First-principles data

Within r²SCAN, BaIn2Ge6As2 (P63/mmc) is found to have a crystal density of 5.52 g/cm³, a formation energy with respect to competing phases of 37 meV/atom, an atomization energy per atom of 3.59 eV/atom and an electronic DOS g(EF) of 0.01 per eV per atom. Within r²SCAN, Fe3V6B (Cmcm) is found to have a V/N of 12 Å³/atom. The (10-10) surface of Co4Fe3 (R-3) was studied in r²SCAN, where its surface energy σ equals 2.7 J m-2. ZnMg3Sr2P4 (P-3m1) was studied in LAK, where its crystal density equals 3.19 g/cm³ and its formation energy with respect to competing phases equals 2 meV/atom.